formula & space group & system & functional & remark & direction-averaged hole mass m$_{h}$ (harmonic mean) [m0] \\
\hline
C$_{8}$H$_{18}$N$_{4}$O$_{6}$ & #14 & at 1 GPa & r2SCAN+D3(BJ) & doubtful & 5.682 \\
ordered K$_{0.2}$Na$_{0.8}$I & #71 & - & AM05 & - & 0.895 \\
ordered Sn$_{0.625}$Ge$_{0.375}$O & #99 & +1.5% biaxial strain in the (001) plane & DFT (LDA) & - & 1.569 \\
Pb$_{2}$SnZnS$_{4}$ & #6 & - & MS0 & - & 0.668 \\